r2SCAN+rVV10 predicts that a loss peak (mostly the O-H stretch of OH bonded to Hf; the lower in wavenumber of 2 such) in the infrared difference spectrum (after less before, reacting groups only, field normal to the surface, 20 cm-1 line width) of the step O-H* + O-Hf(OH)3* → (O)2Hf(OH)2* + H2O (earlier: HfCl4 binds at O-H and loses Cl as HCl, then H2O replaces the grafted group's Cl with OH, releasing HCl (three times)) on hydroxylated α-Al2O3(0001), with 15.3 bridging OH per nm² (1.4 nm² cell) (remark: not checked against measurements; the product may have lower forms) has an infrared (IR) absorption intensity lost per simulation cell, as for one line of the same height of 9.5 km/mol. r2SCAN+rVV10 gives a loss peak (mostly the O-H stretch of weakly hydrogen-bonded OH bonded to Si) in the infrared difference spectrum (after less before, reacting groups only, field normal to the surface, 20 cm-1 line width) of the step Zn-O-H* + HfCl4 → Zn-O-HfCl3* + HCl (earlier: ZnMe2 binds at O-H and loses Me as CH4, then H2O replaces the grafted group's Me with OH, releasing CH4) on hydroxylated α-cristobalite SiO2(101) (single silanols, 4.9 OH/nm²) (A_cell = 1.6 nm²) (remark: not checked against measurements; the product may have lower forms) an infrared (IR) absorption intensity lost per simulation cell, as for one line of the same height of 16 km/mol.